{"compound": "organosilicate glass (SiCOH) with CH3/Si = 1 (Si₂₂C₂₂O₃₃H₆₆ model)", "system": "reaction Si-CH3 + H2S → Si-SH + CH4 of one molecule with one Si-CH3 bond, representative Si–C bond (1.84 Å), attacked Si bonded to O at 1.63, 1.63 and 1.63 Å and to C at 1.84 Å, leaving C with 3 H and 1 Si at 111°, 111° and 111° to the bond", "method": "r2SCAN+rVV10", "remark": "this method missed its lab check on reaction energies; the glass is a bond-switching model", "E_products − E_reactants (free molecule and empty glass as reactants, byproduct removed to the gas phase) [eV]": -0.67}
{"compound": "α-cristobalite SiO2(101) with 4.9 single silanols per nm²", "system": "reaction O-Ta(NMe2)4* → O-Ta(NMe2)2(NMeCH2)* + HNMe2 (hydrogen transfer between ligands; following O-H* + Ta(NMe2)5 → O-Ta(NMe2)4* + HNMe2; the grafted Ta is bonded to one O of the surface), 1.63 nm² cell", "method": "r2SCAN+rVV10", "remark": "not checked against measurements", "energy of reaction including desorption of the gaseous product [eV]": 1.44, "reaction energy, separated-product limit, at the best site found [eV]": 1.19, "energy change to the adsorbed products, before desorption [eV]": 0.83, "energy of desorption of the volatile reaction product [eV]": 0.60}
{"compound": "Si₂₈B₆P₄O₇₅ model of BPSG with three B and two P for every 14 Si", "system": "reaction Si-O + H2S → Si-SH + H-O of one molecule with one Si-O bond, one site selected for low TS energy, d(Si–O) = 1.66 Å, ∠Si–O–P = 123°, attacked Si with 4 O neighbors, leaving O with 1 P and 1 Si", "method": "r2SCAN+rVV10", "remark": "this method missed its lab check on reaction energies; the glass is a bond-switching model; other bonds change too; includes a lasting rearrangement of the glass", "ΔEr with respect to the isolated gas molecule and the empty glass host (exothermic if < 0) [eV]": 0.09}
{"compound": "dissociation of adsorbed Al(C₂H₅)₂ into adsorbed Al(C₂H₅) and C₂H₅ on the Al-terminated NiAl(100) surface", "method": "rev-vdW-DF2", "remark": "this method puts whole depositions too far uphill", "reaction energy with each species adsorbed separately [eV]": -0.82}
{"compound": "the reaction Al(CH3CH(CH2)CH3)(hfac)* → Al(hfac)* + CH3CH(CH2)CH3* on Al/Cu-terminated η2-CuAl(001) (axes b < c < a)", "system": "hfac: hexafluoroacetylacetonate", "method": "RPBE//rev-vdW-DF2", "remark": "this method puts whole depositions too far uphill", "reaction energy with each species adsorbed separately [eV]": 0.66}
{"compound": "reaction Si2H6* → 2 SiH3* on Co/Si-terminated CoSi(100) precovered with 1.9 (Cp) per nm²", "system": "slab area 1.56 × 10⁻¹⁴ cm² per cell", "method": "optB88-vdW//rev-vdW-DF2", "remark": "not checked against measurements; it may split as it lands", "reaction energy with each species adsorbed separately [eV]": -0.24}
{"compound": "Si₃H₈* splitting into SiH₃SiH₂* and SiH₃* on the (112) facet of tetragonal MoSi₂, Si-terminated, with 4.0 N(CH₃)₂ per nm² preadsorbed", "system": "slab area 1.24 × 10⁻¹⁴ cm² per cell", "method": "rev-vdW-DF2", "remark": "not checked against measurements; an adsorbed state may be short-lived", "reaction energy with each species adsorbed separately [eV]": -0.31}
{"compound": "the reaction CH2CCHC(CH)O* → CH2CCHCO* + CH* on Al/Ru-terminated RuAl(110)", "method": "r2SCAN+rVV10//rev-vdW-DF2", "remark": "not checked against measurements; the slab's lower magnetic state isn't used", "reaction energy with each species adsorbed separately [eV]": -0.53}
{"compound": "monoclinic HfO₂(001) bearing 7.6 bridging OH per nm² (hydroxylated)", "system": "reaction O-H* + (O)2SiCl2* → (O)3SiCl* + HCl (later ligand exchange; following O-H* + SiCl4 → O-SiCl3* + HCl and then O-H* + O-SiCl3* → (O)2SiCl2* + HCl; the grafted Si is bonded to three O of the surface), simulation box cross-sectional area: 1.06 nm2", "method": "r2SCAN+rVV10", "remark": "not checked against measurements", "energy of reaction including desorption of the gaseous product [eV]": 2.01, "reaction energy, separated-product limit, at the best site found [eV]": 1.72}
{"compound": "otherwise clean Si₀.₅Ge₀.₅(001)(2×1) of an unrelaxed epilayer lattice-locked to silicon, −2.0% biaxial strain", "system": "reaction BCl2* → BCl* + Cl* (decomposition of an adsorbed fragment; the group's Cl moves to a surface Si atom that is two bonds from its site, and its B atom bonds to a surface Ge atom that is two bonds from its site) at the two atoms of one dimer (Si-BCl2 and Si-Cl), slab model with a 2.36 nm² lateral cell", "method": "RPBE//r2SCAN+rVV10", "remark": "not checked against measurements; one random arrangement of the alloy", "best-site reaction energy to the product, among the sites sampled [eV]": 0.21}
{"compound": "porous organosilicate glass (SiCOH) with two methyl groups to three Si (modelled as Si27C18O45H54)", "system": "reaction Si-O + CH3OH → Si-OCH3 + H-O of one molecule with one Si-O bond, at one 1.63 Å bond picked for a low product, with the attacked Si bonded to 3 O and 1 C, and the leaving O to 2 Si at an angle of 138° to the bond", "method": "r2SCAN on r2SCAN+rVV10 geometries", "remark": "the same calculation in r2SCAN+rVV10 missed its lab check on reaction energies; the glass is a bond-switching model", "ΔEr with respect to the isolated gas molecule and the empty glass host (exothermic if < 0) [eV]": -0.25}
{"compound": "surface reaction CH₃OH_ads → CH₂OH_ads + H_ads on Ru(101̄5) with 8.9 × 10¹⁴ cm⁻² of preadsorbed O", "system": "slab area 1.35 × 10⁻¹⁴ cm² per cell", "method": "r2SCAN+rVV10//rev-vdW-DF2", "remark": "not checked against measurements; the search may have missed a lower arrangement of the layer", "reaction energy with each species adsorbed separately [eV]": 0.51}
{"compound": "hydrogen-terminated Ge(001)-2×1 surface", "system": "reaction CH3(g) + H* → CH4(g) (abstraction by a radical) at a surface Sn atom next to Ge, slab model with a 2.56 nm² lateral cell", "method": "HSE06-D3(BJ)//r2SCAN+rVV10 with a CCSD(T) cluster correction", "remark": "not checked against measurements", "energy change on going from the separated reactants to the separated products [eV]": -1.88, "pre-desorption reaction energy, from separated reactants to adsorbed products [eV]": -2.04, "desorption energy of the volatile product [eV]": 0.16}
{"compound": "diamond(100)-(2×1) with each dimer atom capped by one H", "system": "etch step (*C)2(*CH)CH + NF2(g) → (*C)2(*CH)C• + NHF2(g) (NF2• taking H), simulation box with 1.01 nm² in-plane area", "method": "RPBE//r2SCAN+rVV10", "remark": "not checked against measurements; the product is barely a minimum", "energy change on forming the adsorbed products from the separated reactants [eV]": 1.15, "E_des of the gaseous product [eV]": 0.11}
{"compound": "the reaction SiH3Cl* → SiH3* + Cl* on Si-terminated CoSi2(111) precovered with 3.6 CO per nm²", "system": "1.12 nm² cell", "method": "rev-vdW-DF2", "remark": "not checked against measurements", "reaction energy with each species adsorbed separately [eV]": -0.41}
{"compound": "hydrogenated amorphous silicon carbide (SiC:H) with 42% H (modelled as Si40C44H60)", "system": "reaction Si-H + CH3OH → Si-OCH3 + H2 of one molecule with one Si-H bond, mean over 3 typical bonds", "method": "r2SCAN on r2SCAN+rVV10 geometries", "remark": "the same calculation in r2SCAN+rVV10 missed its lab check on reaction energies; the glass is a bond-switching model", "E_products − E_reactants (free molecule and empty glass as reactants, byproduct removed to the gas phase) [eV]": 0.27}